Simulation summary

compound  symmetry  functional  result  observed
TlBi  R$\bar{3}$m  r2SCAN meta-GGA  volumetric mass density 10.80 g/cm^3; cohesive energy of the solid 2.11 eV per atom; DOS at E$_{F}$ 0.564 per eV per atom  -
ZnGa4ON4  Cmc21  r2SCAN meta-GGA  volumetric mass density 6.01 g/cm^3; signed distance to the hull of all other phases (positive above) 4 meV/atom; cohesive energy of the solid 4.30 eV per atom  -
BaMg2Ga2N4  P4/m  r2SCAN meta-GGA  volumetric mass density 5.27 g/cm^3; cohesive energy of the solid 4.16 eV per atom  -
Mg$_{2}$InB$_{2}$  P$\bar{6}$m2  r2SCAN meta-GGA  volumetric mass density 4.26 g/cm^3; signed distance to the hull of all other phases (positive above) 25 meV/atom; cohesive energy of the solid 3.78 eV per atom; DOS at E$_{F}$ 0.15 per eV per atom  -
Ti$_{2}$Ta  I4/mmm  DFT-LDA  volumetric mass density 9.41 g/cm^3; signed distance to the hull of all other phases (positive above) 89 meV/atom; DOS at E$_{F}$ 1.87 per eV per atom  -
hafnium titanate  P2$_{1}$/c  r2SCAN meta-GGA  volumetric mass density 7.16 g/cm^3; signed distance to the hull of all other phases (positive above) 15 meV/atom; cohesive energy of the solid 7.28 eV per atom  HfTiO4 (Pbcn): density 7.21 g/cm³
La2YWO3N3  P21  r2SCAN meta-GGA  volumetric mass density 7.47 g/cm^3; signed distance to the hull of all other phases (positive above) 70 meV/atom; cohesive energy of the solid 6.71 eV per atom  -
In5O2  P-3m1  r2SCAN meta-GGA  volumetric mass density 7.02 g/cm^3; cohesive energy of the solid 3.37 eV per atom; DOS at E$_{F}$ 0.325 per eV per atom  -